DFT results

## Pd2TlS3 (space group No. 166)
r²SCAN results
calculated least direct gap with spin-orbit coupling: 1.09 eV

## ScAcCs2Se4 (space group No. 10)
r2SCAN+rVV10 results
calculated least direct gap with spin-orbit coupling: 1.82 eV

## UPb2CaS6 (space group No. 14)
r2SCAN+rVV10 results
calculated least direct gap with spin-orbit coupling: 0.82 eV

## Sn2ScCsCl8 (space group No. 147)
r2SCAN+rVV10 results
calculated least direct gap with spin-orbit coupling: 3.18 eV

## RbPbSbO4 (space group P21/m)
r²SCAN results
calculated least direct gap with spin-orbit coupling: 3.33 eV

## LaTlK2Br6 (space group No. 146)
r2SCAN+rVV10 results
calculated least direct gap with spin-orbit coupling: 3.79 eV

## AcPbLiS3 (space group No. 11)
r2SCAN+rVV10 results
calculated least direct gap with spin-orbit coupling: 2.23 eV

## VSrSbO6 (space group No. 163)
r²SCAN results
calculated least direct gap with spin-orbit coupling: 2.16 eV

## SnBaRb2Se4 (space group No. 121)
r2SCAN+rVV10 results
calculated least direct gap with spin-orbit coupling: 2.18 eV

## Pb6B10O21 (space group P-1)
r²SCAN results
calculated least direct gap with spin-orbit coupling: 3.86 eV

## Li2NaSbCl8 (space group No. 2)
r2SCAN+rVV10 results
calculated least direct gap with spin-orbit coupling: 1.65 eV

## TaTi2YO8 (space group No. 12)
r²SCAN results
calculated least direct gap with spin-orbit coupling: 2.93 eV

## Tl2CaSnCl6 (space group R3)
r2SCAN+rVV10 results
calculated least direct gap with spin-orbit coupling: 3.24 eV

## TlPdPaSe3 (space group Cmcm)
r2SCAN+rVV10 results
calculated least direct gap with spin-orbit coupling: 0.61 eV

## Ca5Ge2Te2 (space group No. 64)
r2SCAN+rVV10 results
calculated least direct gap with spin-orbit coupling: 1.30 eV

## TaLiTeO6 (space group No. 146)
r²SCAN results
calculated least direct gap with spin-orbit coupling: 3.55 eV